anatase TiO<sub>2</sub> supercell of 16 formula units with 1 Mg and 2 Sb substituting for Ti, lowest-energy configuration found, zero stress, space group C2 by r2SCAN+rVV10 (remark: not checked against measurements) → average distance from Sb to its bonded neighbors 1.964 Å, shortest bond distance involving antimony 1.932 Å, Sb-site ECoN 6, largest deviation of Sb from its ideal lattice site 0.02 Å, average distance from Ti to its bonded neighbors 1.946 Å, shortest bond distance involving titanium 1.852 Å